Computed values

| Formula | Symmetry | Case | Method | Remark | Energy of formation [eV] |
|---|---|---|---|---|---|
| calcium gold antimonide Ca4Au3Sb | I4/mmm, no. 139 | neutral antimony on the gold site (8-fold site), 32-atom cell, chemical potentials of the pure elements | PET-MAD-S 1.6 (machine-learned potential) | - | -0.75 |
| Ga3BNAs3 | P1, no. 1 | neutral arsenic vacancy (next to 4 Ga), 32-atom cell, chemical potentials of the pure elements | HSE06 | doubtful: it includes the strain energy of another functional's geometry | 1.30 |
| SrMg4Zn intermetallic | Pmma, no. 51 | neutral zinc on the magnesium site (next to 2 Zn), 24-atom cell, chemical potentials of the pure elements | HSE06 | doubtful: it includes the strain energy of another functional's geometry | -0.01 |
| Ga2Al2PAs3 | Amm2, no. 38 | neutral aluminum vacancy (next to 4 As), 32-atom cell, chemical potentials of the pure elements | LDA | doubtful: it includes the strain energy of another functional's geometry | 3.90 |
| Ga3Al5PAs7 | Pm, no. 6 | neutral arsenic vacancy (site 7 of 7), 32-atom cell, chemical potentials of the pure elements | SevenNet-0+D3(BJ) (machine-learned potential) | - | 2.92 |
| Zr3Ge3N8 | Imm2, no. 44 | neutral germanium vacancy (5-fold site), 28-atom cell, chemical potentials of the pure elements | LDA | doubtful: it includes the strain energy of another functional's geometry | 3.24 |
| In2Al5P2As5 | Cm, no. 8 | neutral phosphorus on the indium site (next to 4 As), 42-atom cell, chemical potentials of the pure elements | r2SCAN+D3(BJ) | doubtful: it includes the strain energy of another functional's geometry | 2.41 |
| Sc2S2BrI | - | neutral iodine vacancy in a sheet, 36-atom cell, chemical potentials of the pure elements | r2SCAN | - | 2.70 |
| niobium oxide Nb6O | C2/m, no. 12 | neutral oxygen vacancy, 28-atom supercell, Nb-rich conditions | r2SCAN | - | 0.37 |
| SrCa11 intermetallic | P4/mmm, no. 123 | neutral calcium vacancy (site 2 of 5), 24-atom supercell, Sr-rich conditions | LDA | doubtful: it includes the strain energy of another functional's geometry | 1.79 |
| Ir6InAl | P4/mmm | neutral Al-on-Ir antisite (next to 4 Al and 8 Ir), 32-atom cell, from the pure elements | vdW-DF3-opt1 | doubtful: it includes the strain energy of another functional's geometry | -1.26 |
| Ti2InGa | P4/mmm | neutral Ti vacancy, 32-atom cell, from the pure elements | PBEsol | - | 1.65 |
| palladium gold telluride Pd3AuTe8 | C2/m, no. 12 | neutral tellurium vacancy (site 3 of 3), 36-atom cell, chemical potentials of the pure elements | r2SCAN | - | 1.04 |
| Mg2Cd3SSe4 | Cm | neutral S interstitial, 30-atom cell, from the pure elements | revTPSS | doubtful: it includes the strain energy of another functional's geometry | 0.92 |
| MnAu5Zn2 intermetallic | Pbam, no. 55 | neutral gold vacancy (site 1 of 3), 32-atom cell, chemical potentials of the pure elements | HSE06 | doubtful: it includes the strain energy of another functional's geometry | 0.58 |
| Sc3Ru2Ir | P4/mmm | neutral Ru vacancy, 24-atom cell, from the pure elements | optB88-vdW | doubtful: it includes the strain energy of another functional's geometry | 1.16 |